Calculated properties

We ran LDA+U on Gd2Te3(100) (space group Pnma) (11.9 Å film) (remark: doubtful: it includes the strain energy of another functional's geometry) and found that its E_surf is 0.59 J m-2.

We ran r2SCAN+rVV10 on the (010) surface of MgY3Pd2CuAl2 (space group Amm2) (18.5 Å film) and found that its E_surf is 1.67 J m-2.

When Y2IrNi(010) (space group P21/m) (6.1 Å film) is calculated with PBEsol, the E_surf is 1.57 J m-2.

We ran r2SCAN on beta-CsBiS2(001) (space group P21/c) (7.2 Å film) and found that its E_surf is 0.23 J m-2.

When KGeF2Cl(010) (space group P21/m) (8.8 Å film) is calculated with r2SCAN, the E_surf is 0.16 J m-2.

We ran HSE06 on Y2Sb(100) (space group P4/nmm) (6.6 Å film) (remark: doubtful: it includes the strain energy of another functional's geometry) and found that its E_surf is 0.99 J m-2.

We ran MS1 on the (100) surface of ScZrTiAl (space group P4/nmm) (4.2 Å film) (remark: doubtful: it includes the strain energy of another functional's geometry) and found that its E_surf is 1.48 J m-2.

When the (100) surface of Sr2Cu (space group I4/mcm) (11.4 Å film) is calculated with HISS (remark: doubtful: it includes the strain energy of another functional's geometry), the E_surf is 0.36 J m-2.

We ran PBEsol on the (100) surface of LaPdBi2 (space group P4/nmm) (9.3 Å film) and found that its E_surf is 0.81 J m-2.

We ran HSE06 on HCoOCl(11-20) (space group P63mc) (4.9 Å film) and found that its E_surf is 0.30 J m-2.

When the (010) surface of TiW3 (space group Immm) (6.6 Å film) is calculated with PBEsol, the E_surf is 3.27 J m-2.

We ran WC on TiMo3(010) (space group Cmmm) (4.5 Å film) (remark: doubtful: it includes the strain energy of another functional's geometry) and found that its E_surf is 2.76 J m-2.

When Pd6Zn2B(111) (space group Fm-3m) (13.7 Å film) is calculated with PET-MAD-S 1.6 (machine-learned potential), the E_surf is 1.40 J m-2.

When the (110) surface of TaW2Mo (space group F-43m) (6.7 Å film) is calculated with r2SCAN, the E_surf is 3.38 J m-2.

We ran r2SCAN on NaAuSe2(010) (space group P21/c) (16.7 Å film) and found that its E_surf is 0.74 J m-2.

When Li3AlGa2O6(010) (space group Cm) (4.6 Å film) is calculated with r2SCAN, the E_surf is 1.00 J m-2.

We ran TM on LaAgZn2(110) (space group Fm-3m) (7.2 Å film) (remark: doubtful: it includes the strain energy of another functional's geometry) and found that its E_surf is 1.15 J m-2.

We ran HSE06 on RbIrTe2(11-20) (space group R-3m) (10.3 Å film) (remark: doubtful: it includes the strain energy of another functional's geometry) and found that its E_surf is 0.56 J m-2.

When TiCrIrZn(110) (space group F-43m) (10.7 Å film) is calculated with r2SCAN (remark: doubtful), the E_surf is 2.37 J m-2.

We ran MACE-MPA-0 (machine-learned potential) on Sr3Ca5(11-20) (space group R-3m) (8.0 Å film) and found that its E_surf is 0.38 J m-2.

We ran r2SCAN+SOC on the (10-10) surface of Y3AuAl3Si2 (space group P-62m) (17.9 Å film) and found that its E_surf is 1.11 J m-2.

We ran r2SCAN+rVV10 on the (001) surface of Ni2SnAs (space group Pmmn) (6.5 Å film) and found that its E_surf is 1.29 J m-2.

We ran r2SCAN+SOC on Tl3In2I5(110) (space group C2/m) (9.2 Å film) (remark: doubtful: it includes the strain energy of another functional's geometry) and found that its E_surf is 0.14 J m-2.

When the (001) surface of Au2Ag8Zn (space group C2/m) (12.3 Å film) is calculated with PET-MAD-S 1.6 (machine-learned potential), the E_surf is 1.12 J m-2.

We ran HSE06 on Hf3C2(11-20) (space group R-3m) (6.5 Å film) (remark: doubtful: it includes the strain energy of another functional's geometry) and found that its E_surf is 2.99 J m-2.

When V3W3N4(110) (space group P4mm) (6.1 Å film) is calculated with rev-vdW-DF2 (remark: doubtful: it includes the strain energy of another functional's geometry), the E_surf is 2.09 J m-2.

When AuAg3(010) (space group C2/m) (8.6 Å film) is calculated with LDA (remark: doubtful: it includes the strain energy of another functional's geometry), the E_surf is 1.60 J m-2.

We ran PBEsol on VW3Cr4(110) (space group P4/mmm) (4.2 Å film) and found that its E_surf is 3.38 J m-2.

When FeBi2SnO6(010) (space group P21/c) (12.0 Å film) is calculated with PBEsol+U (remark: doubtful: it includes the strain energy of another functional's geometry), the E_surf is 1.00 J m-2.

When V2WMo2(0001) (space group R-3m) (8.9 Å film) is calculated with MS-B86bl (remark: doubtful: it includes the strain energy of another functional's geometry), the E_surf is 3.27 J m-2.

When Hf5In2(100) (space group C2/m) (18.9 Å film) is calculated with HSE12s (remark: doubtful: it includes the strain energy of another functional's geometry), the E_surf is 2.01 J m-2.

When Mg2SeTe(11-20) (space group R3m) (15.3 Å film) is calculated with revTPSS (remark: doubtful: it includes the strain energy of another functional's geometry), the E_surf is 0.35 J m-2.